Computed values

Task: estimate the DFT-HSE06 result for F incorporated on the Se sublattice (F_Se) in ScInSe₂ (R3m) (site at 0 0 0.4, multiplicity 3, Wyckoff letter a).
Answer: (+/−) CTL above the VBM 0.17 eV and (+/−) CTL below the CBM 0.23 eV

Q: What does r²SCAN+rVV10 with HSE06 band edges give for C2/c BiVO4(010) on P-3m1 Ge2Sb2Te5(0001) (remark: this method missed its lab check)?
A: The CBO (film relative to the substrate) is -0.08 eV.

Task: estimate the DFT-r2SCAN result for the 193Ir Mössbauer parameters of La₆IrAu₂ (P2₁/c).
Answer: δ(Ir) relative to metallic Ir 3.97 mm/s, Ir quadrupole splitting -2.30 mm/s, electric field gradient (EFG) Vzz at iridium nuclei -13.2 ×10²¹ V/m² and Ir quadrupolar asymmetry parameter ηQ 0.92

Task: estimate the DFT-r2SCAN result for SrRuIrSn₂ (P4/nmm).
Answer: electric field gradient (EFG) Vzz at iridium nuclei -5.78 ×10²¹ V/m², Ir quadrupolar asymmetry parameter ηQ 0.00, Ir NQCC (absolute value) 114 MHz and highest NQR transition frequency for Ir 57.0 MHz

Q: What does GW (G0W0 from HSE06) give for Cu₂ZnSnSe₂S₂ (Fmm2)?
A: The calculated direct gap Eg^dir is 1.14 eV, the calculated electronic band gap Eg with SOC included is 1.14 eV and the calculated minimum vertical band gap in the presence of SOC is 1.14 eV.

Task: estimate the HSE06 with spin–orbit coupling result for BiAl₂Se₄ (P4/nnc).
Answer: intrinsic σ/τ along the a axis at 900 K 2.1e-05 ×10¹⁸ per Ω m s and relaxation-time-normalized electrical conductivity of the undoped crystal parallel to the c axis at 900 K 1.6e-05 ×10¹⁸ per Ω m s

Q: What does r²SCAN with HSE06 band edges give for a Mo monovacancy (V_Mo) in double perovskite Ba₂MgMoO₆?
A: The no. of unpaired electrons for defect charge +2 is 2.

Q: What does DFT-r2SCAN give for PdPtZn₄ (C2/m)?
A: The electric field gradient (EFG) Vzz at platinum nuclei is 11.1 ×10²¹ V/m² and the Pt quadrupolar asymmetry parameter ηQ is 0.52.

Task: estimate the r²SCAN with spin–orbit coupling result for Li₆Ru₂O₇ (P1̄).
Answer: magnetocrystalline anisotropy energy per unit volume 1.88 MJ/m³, magnetic anisotropy energy (MAE) 0.82 meV per magnetic atom, anisotropy field 14 T, hardness parameter κ 4.59 and theoretical (BH)_max 22 kJ/m³

Task: estimate the r²SCAN+rVV10 result for La₅IrS₄ (I4/m).
Answer: electric field gradient (EFG) Vzz at iridium nuclei -35.6 ×10²¹ V/m², Ir quadrupolar asymmetry parameter ηQ 0.00, Ir NQCC (absolute value) 702 MHz and highest NQR transition frequency for Ir 351 MHz

Task: estimate the DFT-r2SCAN result for BiAl(BO₃)₂ (C2) (at T = 300 K).
Answer: Γ_4ph as a percentage of Γ_total for heat-carrying phonons 5 and percent of lattice heat conduction due to interband phonon tunneling 5

Task: estimate the DFT-r2SCAN result for Mg₃Ir₃Si₈ (F4̄3m).
Answer: ħω of the lowest plasmon 19.46 eV